Computed values

PBEsol run on In2MgGeO6 [R3, No. 146] finished: E_f = -1.90 eV atom⁻¹
r2SCAN+SOC run on cadmium carbodiimide [R-3m, No. 166] finished: E_f = 1.95 eV atom⁻¹
HSE06 run on In3Al3Ru4Mn2 [I4/mmm, No. 139] finished: E_f = -0.31 eV atom⁻¹
PBEsol run on Pb4HgS2Se3 [R3m] finished: E_f = -0.28 eV atom⁻¹
r²SCAN run on NbPt3 [I4/mmm] finished: E_f = -0.71 eV atom⁻¹
BLYP run on manganese fluorotitanate [R-3, No. 148] (remark: doubtful: it includes the strain energy of another functional's geometry) finished: E_f = -3.28 eV atom⁻¹
PET-MAD-S 1.6 (machine-learned potential) run on InGaAs2 [P3m1] finished: E_f = -0.39 eV atom⁻¹
PBEsol run on BiSnAg4 [F-43m, No. 216] finished: E_f = 0.03 eV atom⁻¹
AM05 run on In4BAs4Sb [R3m, No. 160] (remark: doubtful: it includes the strain energy of another functional's geometry) finished: E_f = 0.10 eV atom⁻¹
revTPSS run on LiCdP [P63mc] (remark: doubtful: it includes the strain energy of another functional's geometry) finished: E_f = -0.37 eV atom⁻¹
PBEsol run on Mg3Rh2Ir [Cmmm] finished: E_f = -0.31 eV atom⁻¹
r2SCAN+rVV10 run on NiNbAl2 [P4/mmm] finished: E_f = -0.43 eV atom⁻¹